Calculated properties

- SrLaGa2 (space group P21/m, monoclinic): r2SCAN real part of the relative permittivity at 633 nm 5.2, imaginary part of the dielectric function at 633 nm 15